According to r²SCAN, Si: the Si(001) surface with 2 P, 1 Si and 1 H added, structure 72fc1e has an energy relative to the initial configuration of -0.43 eV.
According to r²SCAN, HfO2: polar orthorhombic HfO2 with 1 O, 1 Y and 2 H added, and 1 Hf removed, in charge state +1, structure d39a9a has an energy relative to the initial configuration of -0.67 eV.